| Formula | Symmetry | System | Functional | Remark | Result |
|---|---|---|---|---|---|
| amorphous In-Ga-Zn-O (In:Ga:Zn = 1:3:2) | - | random atom, without defects | r2SCAN ΔSCF | not checked against measurements; a learned potential made the glass | core-level O 1s binding-energy shift (relative to its element's mean in the defect-free film, mean over 64 sites) 0.00 eV; core-level O 1s binding-energy shift (relative to its element's mean in the defect-free film, lowest of 64 sites) -0.83 eV; core-level O 1s binding-energy shift (relative to its element's mean in the defect-free film, highest of 64 sites) 0.94 eV; scatter (1σ) of the core-level O 1s binding-energy shift (over 64 sites) 0.39 eV; core-level O 1s binding-energy shift (relative to its element's mean in the defect-free film, mean over the 17 sites where it's bonded to 2 Ga and 1 Zn) 0.18 eV; core-level O 1s binding-energy shift (relative to its element's mean in the defect-free film, mean over the 7 sites where it's bonded to 3 Ga) 0.43 eV |
| monoclinic HfO2 | P21/c | Y on Hf's site next to a vacancy of O, on the O site with 3 Hf neighbours at a mean 2.08 Å, net spin 0 μB at charge +1 and 1 μB at charge 0, in a metastable form at charge 0 | HSE06 | - | mass-weighted displacement ΔQ between the charge states (+1/0) 3.43 amu^½ Å; largest displacement of an atom between the charge states (+1/0) 0.27 Å |
| Q³ α-cristobalite SiO2(101) surface (4.9 SiOH nm⁻²) | - | band of the bend of OH bonded to Si (mixed with the Si-O stretch of OH bonded to Si; motion of the slab's own bonds; the lower in wavenumber of 2 such; one mode per cell) at the reacting site before the step O-SiMe3* + SiCl4 → O-SiCl3* + SiMe3Cl (earlier: SiMe3(NMe2) binds at O-H and loses NMe2 as HNMe2), simulation cell of 1.6 nm² | PBEsol | not checked against measurements; rough, from few k-points | infrared intensity (per cell, summed over both in-plane directions) 44 km/mol |
| ZnO (P63mc) with Mo on 6.25% of the Zn sites (2.6×10²¹ cm⁻³) | - | periodic array of neutral dopants, at the undoped r2SCAN lattice, site symmetry m, no spin-orbit coupling | LAK on r2SCAN geometries | not checked against measurements; another form is close in energy, and other methods may prefer it; the Fermi level is uncertain | Fermi level above the conduction band edge 1.638 eV |
| 4H-SiC(0001) surface with each topmost Si atom terminated by one OH group | - | band of the Si-O stretch of OH bonded to Si (mixed with the motion of the slab's own bonds; bend of OH bonded to Si; 7 modes per cell) at the reacting site after the step O-H* + MoO2Cl2 → O-MoO2Cl* + HCl, simulation cell of 1.0 nm² | r2SCAN+rVV10 | an idealized termination; the product may have lower forms | harmonic wavenumber (intensity-weighted mean) 882 cm-1; harmonic wavenumber with D in place of H 844 cm-1 |
| process SiH3(NH2) + H2O2 → SiH2(OH)(NH2) + H2O in the aqueous phase | - | 1 M undissociated species in pure water, implicit solvent only | DLPNO-CCSD(T)/CBS//B3LYP-D4 plus ωB97M-V/SMD solvation | checked against only a few measurements | Gibbs energy of reaction at 25 °C -450.9 kJ/mol |
| gas-phase oxidative addition Ru(C2H5)Cp(CO) + PH3 → RuH(C2H5)(PH2)Cp(CO) | - | - | PBE0-D3(BJ)//ωB97X-D3(BJ) | the same calculation in ωB97M-V missed its lab check on transition metals' reaction enthalpies | reaction enthalpy at 298 K -42.2 kJ/mol |
| gaseous IrOBr | - | name: bromooxoiridium | B2GP-PLYP-D3(BJ)//ωB97X-D3(BJ) | not checked against measurements; this method's vertical and adiabatic electronic energies are in an impossible order, so at least one is poor | vertical ionization energy 9.76 eV |
| an extra O atom in amorphous TaB2 | - | in one cell, at the highest saddle of the easiest endless path, with nearby atoms Ta 1.98, Ta 2.00, Ta 2.04, B 2.07, B 2.10 Å away | r2SCAN | a learned potential made the glass; no mode is imaginary here, as the unstable one also moves the host | vibrational frequency of O in the fixed host (lowest of three modes) 77 cm⁻¹; vibrational frequency of O in the fixed host (middle of three modes) 545 cm⁻¹; vibrational frequency of O in the fixed host (highest of three modes) 681 cm⁻¹ |
| GaAlAs2 in the P-4m2 structure with 12.5% Zn occupancy of the Ga sublattice (1.4×10²¹ cm⁻³) | - | chemically ordered alloy, periodic neutral impurities, r2SCAN lattice of the undoped host, spin-orbit coupling neglected | LAK on r2SCAN geometries | not checked against measurements | Fermi level below the valence band edge (undoped host with as many holes in rigid bands) 0.285 eV; density of states at the Fermi level (undoped host with as many holes in rigid bands) 7.7e+21 per eV per cm³ |
| N3Ta4 | I4/mmm, tetragonal | H bound to the N vacancy, minimum-energy V_N site, H neighbors: 6 Ta | r2SCAN | - | Bader charge of H -0.69 e; Bader volume of H 4.2 Å³ |
| S at the Σ5 symmetric tilt grain boundary on the (210) plane with [001] tilt axis in fcc Au | - | solute swapped for an Au atom 0.9 Å from the plane of the boundary, one per 0.76 nm² of boundary area | r2SCAN | this method missed its lab check | segregation energy from a substitutional site in bulk Au (negative if bound) -0.66 eV |
| zinc blende GaP | - | Si(Ga)-V(Ga) pair, charge 0, spin 1, about Cs symmetry, nucleus: Si with 4 P at 2.23 to 2.30 Å, part of the defect, 4.55 Å from the atom with the most spin | HSE06 | the isotropic part lacks core polarization | principal ²⁹Si hyperfine value (smallest in size) 3.13 MHz; principal ²⁹Si hyperfine value (middle in size) 3.46 MHz; principal ²⁹Si hyperfine value (largest in size) 3.85 MHz |
| monoclinic O2Zr | - | Ta(Zr)-Y(Zr) pair, charge -1, spin 1/2, about C1 symmetry, nucleus: Zr with 7 O at 2.01 to 2.31 Å, 3.93 Å from the atom with the most spin | HSE06 | hardly checked against measurements for such a metal; the isotropic part lacks core polarization | axial ⁹¹Zr hyperfine coupling b (A∥ = a + 2b) 0.91 MHz |
| restructured form of amorphous InGaZnO4 with OH, subsequently with OH swapped for Br at 6.9/nm² | - | recoil ejection of InBr from the surface, InBr kicked collectively along the outward normal, 3 In–O + 2 In–Br bonds to the surface, In depth 1.83 Å below the top atom, cell area 1.16 nm², 0 K | r2SCAN | not checked against measurements; a learned potential made the glass | frozen-atom removal energy (to take neutral InBr far away with every atom frozen) 6.59 eV |
| bromellite (BeO) | - | W(Be) defect | DD-RSH-CAM | - | distance from the W atom to its nearest neighbour, O (charge -2) 1.84 Å; displacement of the W atom from the lattice site (charge -2) 0.49 Å; distance from the W atom to its nearest neighbour, O (charge -3) 1.91 Å; displacement of the W atom from the lattice site (charge -3) 0.35 Å; distance from the W atom to its nearest neighbour, O (charge -4) 2.02 Å; displacement of the W atom from the lattice site (charge -4) 0.31 Å |